Calculated properties

bare W(100) surface, one impact of a neutral 8 eV He atom, incident along the normal, on a line that passes 1.87 Å from W at the top and 0.60 Å from W 1.5 Å below the top, slab at 0 K, at the moment of the greatest force on the projectile by PBEsol on r2SCAN geometries (remark: not checked against measurements; one trajectory, not a mean) => potential energy U, with U = 0 for the slab at rest and the projectile infinitely far away 6.27 eV
bixbyite In2O3, Cr_In, charge +2, spin 1/2, on the In site with 6 O at a mean 2.19 Å, about C2 symmetry, nucleus: Cr with 6 O at 1.73 to 2.24 Å, part of the defect and with the most spin by PBEsol on HSE06 geometries => N↑ − N↓ in the atom's Voronoi cell 1.002 electrons
zinc-blende GaAs (space group F-43m), V_As-Be_Ga associate, charge -1, spin 1/2, about Cs symmetry, nucleus: As with 4 Ga at 2.44 to 2.49 Å, 2.49 Å from the atom with the most spin, mean of 2 alike by HSE06 hybrid DFT (remark: this charge is never the stable one; the isotropic part lacks core polarization; in a test radical the isotropic part was over 25% off the all-electron value) => smallest-magnitude principal value of the ⁷⁵As hyperfine tensor 106 MHz, ⁷⁵As hyperfine principal component A2 (ordered by magnitude) 110 MHz, ⁷⁵As A-tensor principal value A3 (ordered by increasing magnitude) 158 MHz
RuAl (space group Pm-3m), Bi on Ru's site by optB86b-vdW on r2SCAN geometries (remark: not checked against measurements; may not be converged with the cell's size) => Bi impurity formation energy, referenced to bulk Bi and bulk Ru 2.64 eV
gaseous In(MeCp)Me2, name: dimethyl(methylcyclopentadienyl)indium by G0W0@ωB97X-D3(BJ)//ωB97X-D3(BJ) (remark: not checked against measurements) => vertical ionization energy from occupied level 2 (counted from the HOMO, degenerate levels as one) 8.0 eV, vertical ionization energy from occupied level 3 (counted from the HOMO, degenerate levels as one) 9.6 eV, vertical ionization energy from occupied level 4 (counted from the HOMO, degenerate levels as one) 11.1 eV, vertical ionization energy from occupied level 5 (counted from the HOMO, degenerate levels as one) 12.1 eV, vertical ionization energy from occupied level 6 (counted from the HOMO, degenerate levels as one) 12.3 eV, vertical ionization energy from occupied level 7 (counted from the HOMO, degenerate levels as one) 13.0 eV
zinc-blende InP (space group F-43m), O on P's site next to Si on In's site, charge +1, spin 1/2, about Cs symmetry, nucleus: Si with 1 O at 1.62 Å and 3 P at 2.30 to 2.37 Å, part of the defect, 4.22 Å from the atom with the most spin by DD-PBE0 on HSE06 geometries (remark: this charge is never the stable one; the isotropic part lacks core polarization) => isotropic HFCC of ²⁹Si -16.2 MHz, ²⁹Si anisotropic HFCC A_aniso (A∥ = A_iso + 2A_aniso) -2.18 MHz
monoclinic ZnGaInO4 (space group P2/m), V_In-Mg_Zn associate, with its cations ordered, on the In site with 6 O neighbours at a mean 2.19 Å, net spin 1 μB at charge -2 and 0 μB at charge -3 by HISS (remark: the same atoms are lower as another defect; the pair isn't bound at some charges) => ΔQ (-2/-3) 3.06 amu^½ Å, largest atom displacement on changing charge state, -2/-3 0.17 Å
a-Ga-Zn-O (cation ratio Ga:Zn = 1:5), Zn atom (bonded to 5 O; 3.45 Å from the defect) at an O vacancy holding one H (charge +1; as H on metal; the missing O was bonded to 1 Ga and 3 Zn; nearest metals Ga at 1.7 Å, Zn at 2.0 Å, Zn at 2.3 Å, Zn at 2.4 Å and Zn at 3.4 Å) by HSE06 on r2SCAN geometries (remark: such values missed their lab check; a learned potential made the glass) => zinc-67 quadrupolar coupling C_Q -11.6 MHz
OH-terminated α-cristobalite SiO2(101) with 4.9 single Si-OH groups per nm², band of the antisymmetric N-C stretch of CH3 bonded to N (3 modes per cell) at the reacting site after the step B-O-H* + Hf(NMe2)4 → B-O-Hf(NMe2)3* + HNMe2 (earlier: BCl3 binds at O-H and loses Cl as HCl, then H2O replaces the grafted group's Cl with OH, releasing HCl (twice)), 1.6 nm² cell by rev-vdW-DF2 (remark: not checked against measurements; the product may have lower forms) => integrated IR absorption intensity per cell, polarised along the surface normal 20 km/mol
wurtzite GaN (space group P63mc), Mn on Ga's site next to Sc on Ga's site, charge -1, spin 5/2, about Cs symmetry, nucleus: Sc with 4 N at 2.02 to 2.07 Å, part of the defect, 3.2 Å from the atom with the most spin by HSE06 hybrid DFT (remark: transition-metal guests' couplings missed their lab check) => smallest-magnitude principal value of the ⁴⁵Sc hyperfine tensor 0.15 MHz, eigenvalue of the hyperfine matrix A(⁴⁵Sc) with the middle absolute value -0.72 MHz, scandium-45 principal hyperfine parameter of greatest magnitude 1.12 MHz, core contribution to the ⁴⁵Sc Fermi contact term -0.58 MHz
elementary step CCCHCC* → CCCCC* + H* on CoAl(110) (Al/Co termination, I precoverage 3.3 nm⁻²), 0.91 nm² cell by optB88-vdW//rev-vdW-DF2 (remark: not checked against measurements) => reaction energy relative to isolated adsorbed species, without coadsorbate interactions 0.67 eV
vacant O site near the boundary between non-crystalline Hf0.5Zr0.5O2 and non-crystalline SiO2, 1.2 Å into the amorphous Hf0.5Zr0.5O2 from interface 1, total charge 0, reaction: the O vacancy + H2 → 2 H on its cations by HISS (remark: one path at one site in one model; may include a change elsewhere in the stack; the start differs between HSE06 and r2SCAN; not checked against measurements) => Ea,fwd 0.56 eV, ΔE_rxn -1.61 eV